Computed values

1. orthorhombic Sb2Se3 [Pnma], -2.25% biaxial strain in the (100) plane: HSE06@PBE computed min. direct gap 1.295 eV; vs expt.: unstrained Sb2Se3 (orthorhombic, Pnma): smallest direct gap 1.17 eV (298 K)
2. Mg2ZnO3 [P-3m1], -1% uniaxial strain along [0001]: PBEsol+D3(BJ) lowest zone-center optical phonon frequency (negative if imaginary) 151.8 cm-1, relative permittivity ε_r (electronic contribution, averaged over directions) 3.743, long-wavelength index of refraction (isotropic average) 1.935, birefringence (n_e − n_o) -0.029
3. orthorhombic TiNiSi₂ [Pmn2₁], +0.8% biaxial strain in the (001) plane: DFT (PBEsol) unit-cell parameter a 3.814 Å, unit-cell edge length b 5.477 Å, lattice parameter c 4.915 Å, density ρ 5.264 g/cm^3, mean distance to the closest neighbouring atom 2.409 Å, shortest Ni–X distance (X in the first shell) 2.361 Å
4. monoclinic CsCuVF₆ [C2/c]: PBE+U magnetization M 0.00 μB/atom
5. MgO [Fm-3m], -0.8% biaxial strain in the (111) plane: PET-OMat-S (machine-learned potential) elastic strain energy 1.502 meV atom⁻¹, average in-plane stress (tensile positive) -3.131 GPa
6. cubic YScAuGa [F4̄3m]: DFT (PBEsol) ΔE_f -0.71 eV atom⁻¹
7. orthorhombic TiPdSi₂ [Pmc2₁]: DFT (PBE) D(E) averaged from about 0.2 eV below to about 0.2 eV above E_F 0.441 states/eV per atom
8. hexagonal KLiSO₄: AM05 (remark: doubtful: it includes the strain energy of another functional's geometry) ΔE_f -1.92 eV atom⁻¹
9. rhombohedral ScGaN₂ [R3m], on the lattice of ScInN2: DFT (PBE) static dielectric constant ε_0 16.6
10. orthorhombic Ta₃SbO₁₀ [Pmm2]: DFT (PBEsol) (remark: doubtful: it includes the strain energy of another functional's geometry) ΔE_f -2.45 eV atom⁻¹
11. HfTaSi [Amm2]: CHGNet 0.3.0 (machine-learned potential) cell volume per atom 17.5 Å³ per atom
12. AuNi9In2 [Cmmm], at 6 GPa: DFT (PBE) D(E) averaged from about 0.4 eV below to about 0.4 eV above E_F 1.150 states/eV per atom, spin polarisation of the electronic states near the Fermi level -36.72 %, highest spin magnetic moment among all atomic sites 0.354 μB